Task: estimate the rVV10 result for C5OsSe5 (space group C2/c, #15) (on the lattice of C5FeSe5).
Answer: average electron effective mass 1.89 mₑ

Task: estimate the DFT-r2SCAN result for Ba3Mo2O9 (space group R-3m, #166).
Answer: average electron effective mass 1.08 mₑ

Q: What does DFT-PBEsol give for CaTiIrAl (space group F-43m, #216) (remark: doubtful)?
A: The average electron effective mass is 0.38 mₑ.

Task: estimate the DFT-PBEsol result for C4H7BrINS2 (space group Cc, #9).
Answer: average electron effective mass 4.31 mₑ

Task: estimate the DFT-r2SCAN result for CuScTe2 (space group I-42d).
Answer: average electron effective mass 1.43 mₑ

Q: What does DFT (LDA) give for F (fluorine) (space group Pbca, #61)?
A: The average electron effective mass is 2.60 mₑ.

Q: What does DFT-r2SCAN give for corundum-type indium sulfide (+1% uniaxial strain along [11-20])?
A: The average electron effective mass is 0.10 mₑ.

Task: estimate the DFT-PBEsol result for BaF2 (space group P63/mmc) (at 12 GPa).
Answer: average electron effective mass 0.53 mₑ

Task: estimate the r2SCAN+rVV10 result for CO2 (carbon dioxide) (space group Pbcn, #60).
Answer: average electron effective mass 0.71 mₑ

Task: estimate the r2SCAN+D3(BJ) result for C6H5AsO3 (space group P2_1/m, #11) (at 1 GPa) (remark: doubtful: two programs disagree under rVV10).
Answer: average electron effective mass 1.86 mₑ

Task: estimate the DFT-HSE06 result for HgCd5S2Te4 (space group P3m1, #156).
Answer: average electron effective mass 0.11 mₑ

Q: What does rSCAN give for Zn6S2Se3Te (space group Pm, #6)?
A: The average electron effective mass is 0.15 mₑ.

Q: What does MS1 give for IrBiSe (space group P213) (-1.6% uniaxial strain along [111])?
A: The average electron effective mass is 0.25 mₑ.

Task: estimate the r2SCAN+rVV10 result for CoSCl (space group C2/m).
Answer: average electron effective mass 0.72 mₑ

Task: estimate the DFT-r2SCAN result for ThZrTiO6 (space group Cm) (remark: doubtful: two programs disagree under PBEsol).
Answer: average electron effective mass 3.82 mₑ

Task: estimate the DFT (LDA) result for C4H10N2S4 (space group P21/c) (+3% shear strain between [010] and [001]).
Answer: average electron effective mass 1.29 mₑ